Simulation summary

Ru(0001)-(2×2) with 0.25 ML of O in hcp sites, C atom (bonded to N and 3 C) of intact adsorbed tBuNH2, adsorbate coverage of 0.99 per nm²
functional: r2SCAN ΔSCF on r2SCAN+rVV10 geometries
remark: not checked against measurements; the hole is probably overscreened in this small cell
core-level C 1s binding-energy shift (relative to C bonded to N and 3 C in gaseous tBuNH2, after adding the adsorbate-free surface's work function): -0.24 eV
final-state (screening) part of the C 1s shift (relative to C bonded to N and 3 C in gaseous tBuNH2, after adding the adsorbate-free surface's work function): -1.86 eV

amorphous SiO2 with 4.1 Si-CH3 groups/nm², C atom (in a molecule with no bond to the surface; bonded to H, C and N; 1.4 Å below the adsorbate-free surface's top heavy atom) of intact adsorbed imidazole, adsorbate coverage of 0.69 per nm²
functional: HSE06 ΔSCF on r2SCAN+rVV10 geometries
remark: not checked against measurements; one small patch, and a learned potential made the glass
core-level C 1s binding-energy shift (relative to C bonded to H, C and N in gaseous imidazole, 1.37 and 1.37 Å from its heavy neighbours): -1.42 eV

OH-terminated amorphous HfO2 (6.7 OH nm⁻²), C atom (bonded to 3 H and Al; C-Al 1.96 Å) of intact adsorbed AlMe3, adsorbate coverage of 0.84 per nm²
functional: PBEsol ΔSCF on r2SCAN+rVV10 geometries
remark: not checked against measurements; one small patch, and a learned potential made the glass; a bond of the surface opens
C 1s core-level shift (CLS) referenced to C coordinated by 3 H and Al in the free AlMe3 molecule: -1.73 eV

Si(100)-(2×1) with two F atoms per dimer, one at each end, C atom (in C5H13AlO; bonded to H, O and 2 C) of reacted AlMe2(OiPr) (turned into C5H13AlFO (with F from the slab, on Si)), adsorbate coverage of 0.85 per nm²
functional: PBEsol ΔSCF on r2SCAN+rVV10 geometries
remark: not checked against measurements; other products may be lower; less sure, as electrons probably drifted into a level that the hole pulls down
C 1s XPS chemical shift vs. C bonded to H, O and 2 C in gaseous dimethylaluminium isopropoxide: 0.81 eV

bare RuAl(110), C atom (in C10H9Co2O4; bonded to C and 2 Co, and to 2 Ru of the surface) of reacted dicobalt hexacarbonyl tert-butylacetylene (split into C10H9Co2O4 (on Al and Ru), 2 × CO (on Ru) and H (on Ru)), coverage 1.00 per nm²
functional: r2SCAN ΔSCF on r2SCAN+rVV10 geometries
remark: not checked against measurements; other products may be lower
core-level C 1s binding-energy shift (relative to C bonded to H, C and 2 Co in gaseous CCTBA, after adding the adsorbate-free surface's work function): -1.38 eV
initial-state part of the C 1s shift (relative to C bonded to H, C and 2 Co in gaseous CCTBA, after adding the adsorbate-free surface's work function): 0.77 eV
final-state (screening) part of the C 1s shift (relative to C bonded to H, C and 2 Co in gaseous CCTBA, after adding the adsorbate-free surface's work function): -2.15 eV

clean α-Al2O3(0001), C atom (bonded to 3 H and C; C-C 1.48 Å) of intact adsorbed acetylacetone (enol), adsorbate coverage of 0.73 per nm²
functional: r2SCAN ΔSCF on r2SCAN+rVV10 geometries
remark: not checked against measurements; at best metastable, as a reacted form is lower
C 1s core-level shift (CLS) referenced to the C atom bonded to 3 H and one C, 1.50 Å from the adjacent heavy atom, in an isolated acetylacetone molecule: -0.23 eV
initial-state part of the C 1s shift (relative to C bonded to 3 H and C in gaseous Hacac, 1.50 Å from its heavy neighbour): 0.76 eV
final-state (screening) part of the C 1s shift (relative to C bonded to 3 H and C in gaseous Hacac, 1.50 Å from its heavy neighbour): -0.99 eV

non-crystalline Si3N4 functionalized with NH2 at 4.3 groups/nm² and NH at 4.3 groups/nm², C atom (bonded to 3 H and N; one of 2 alike) of intact adsorbed HNMe2, adsorbate coverage of 0.86 per nm²
functional: PBEsol ΔSCF on r2SCAN+rVV10 geometries
remark: not checked against measurements; one small patch, and a learned potential made the glass; the surface is metastable, as it has a lower form
core-level C 1s binding-energy shift (relative to C bonded to 3 H and N in gaseous HNMe2): -1.42 eV

bare Ge(100) p(2×2) surface with tilted dimers, C atom (bonded to 2 H, C and S) of intact adsorbed EtSH, adsorbate coverage of 0.78 per nm²
functional: PBEsol ΔSCF on r2SCAN+rVV10 geometries
remark: not checked against measurements; less sure, as electrons probably drifted into a level that the hole pulls down
core-level C 1s binding-energy shift (relative to C bonded to 2 H, C and S in gaseous EtSH): -1.14 eV

SiO2 on a 4H-SiC(11-20) substrate, C atom (bonded to 4 Si at 1.83 to 2.10 Å; 1.3 Å from the defect's centre; 0.7 Å into the 4H-SiC from the interface) at an O vacancy (charge 0; 0.6 Å into the amorphous SiO2 from the interface) in a stack
functional: PBEsol ΔSCF on HSE06 geometries
remark: atoms' shifts narrowly missed their lab check; one small model of the interface
E_B(C 1s, with defect) − E_B(C 1s, same atom without defect): -1.35 eV
C 1s binding-energy shift excluding final-state screening, vs. the same atom with no defect: -1.00 eV
final-state contribution to the C 1s core-level shift relative to the same atom without the defect: -0.35 eV

pristine iridium (111) substrate, C atom (bonded to H, 2 C and Co; one of 5 alike) of intact adsorbed CoCp(CO)2, adsorbate coverage of 0.98 per nm²
functional: RPBE ΔSCF on r2SCAN+rVV10 geometries
remark: not checked against measurements; partly dissociated, with a bond stretched by over 18%; at best metastable, as a reacted form is lower
core-level C 1s binding-energy shift (relative to C bonded to H, 2 C and Co in gaseous CoCp(CO)2, after adding the adsorbate-free surface's work function): -1.18 eV

pristine copper (111) substrate, C atom (bonded to 3 H and O; one of 3 alike) of intact adsorbed Si(nPr)(OMe)3, adsorbate coverage of 0.67 per nm²
functional: PBEsol ΔSCF on r2SCAN+rVV10 geometries
remark: not checked against measurements
core-level C 1s binding-energy shift (relative to C bonded to 3 H and O in gaseous Si(nPr)(OMe)3, after adding the adsorbate-free surface's work function): -0.74 eV

pristine molybdenum (110) substrate, C atom (in C4F4; bonded to F and 2 C, and to Mo of the surface) of reacted hexafluorobutadiene (split into C4F4 (on Mo) and 2 × F (on Mo)), adsorbate coverage of 0.89 per nm²
functional: r2SCAN ΔSCF on r2SCAN+rVV10 geometries
remark: not checked against measurements; other products may be lower
core-level C 1s binding-energy shift (relative to C bonded to 2 C and F in gaseous C4F6, after adding the adsorbate-free surface's work function): -3.30 eV
initial-state part of the C 1s shift (relative to C bonded to 2 C and F in gaseous C4F6, after adding the adsorbate-free surface's work function): 0.22 eV
final-state (screening) part of the C 1s shift (relative to C bonded to 2 C and F in gaseous C4F6, after adding the adsorbate-free surface's work function): -3.52 eV

pristine tungsten (110) substrate, C atom (in C8H23N4Ti; bonded to 2 H and N, and to 3 W of the surface; one of 2 alike) of reacted Ti(NMe2)4 (split into C8H23N4Ti (on W) and H (on W)), adsorbate coverage of 0.88 per nm²
functional: r2SCAN ΔSCF on r2SCAN+rVV10 geometries
remark: not checked against measurements; other products may be lower
ΔE_B(C 1s) vs. gas-phase Ti[N(CH3)2]4 (C bonded to 3 H and N) after adding Φ of the adsorbate-free surface to the Fermi-referenced E_B: -0.39 eV
initial-state part of the C 1s shift (relative to C bonded to 3 H and N in gaseous Ti(NMe2)4, after adding the adsorbate-free surface's work function): 2.90 eV
final-state (screening) part of the C 1s shift (relative to C bonded to 3 H and N in gaseous Ti(NMe2)4, after adding the adsorbate-free surface's work function): -3.29 eV

C (space group Fd-3m), Sn on C's site next to a vacancy of C, charge -2, atom: C with 3 C at 1.51 Å and 1 Sn at 2.09 Å, 2.1 Å from the defect
functional: PBEsol ΔSCF on r2SCAN geometries
remark: such values missed their lab check
C 1s binding energy shift with respect to the pristine bulk: -3.66 eV

pristine surface of amorphous InGaZnO4, C atom (in C5H5; bonded to H and 2 C, and to In of the surface) of reacted MgCp2 (split into C5H5Mg (on O and Zn) and C5H5 (on In)), adsorbate coverage of 0.86 per nm²
functional: r2SCAN ΔSCF on r2SCAN+rVV10 geometries
remark: not checked against measurements; one small patch, and a learned potential made the glass; other products may be lower
C 1s core-level shift with respect to C bound to H, 2 C and Mg in gas-phase magnesocene: -0.19 eV
initial-state part of the C 1s shift (relative to C bonded to H, 2 C and Mg in gaseous MgCp2): 1.22 eV
final-state (screening) part of the C 1s shift (relative to C bonded to H, 2 C and Mg in gaseous MgCp2): -1.41 eV

bare TiN(100), C atom (in C4H12NSi; bonded to 3 H and Si; one of 2 alike) of the adsorbed product of the step SiMe2(NMe2)2 → SiMe2(NMe2)* + NMe2*, coverage 0.86 per nm²
functional: r2SCAN ΔSCF on r2SCAN+rVV10 geometries
remark: not checked against measurements; the product may have lower forms; the hole is probably overscreened in this small cell
C 1s core-level shift relative to C bonded to 3 H and Si in gas-phase SiMe2(NMe2)2 after adding the work function of the adsorbate-free surface: -2.08 eV
final-state (screening) part of the C 1s shift (relative to C bonded to 3 H and Si in gaseous SiMe2(NMe2)2, after adding the adsorbate-free surface's work function): -1.71 eV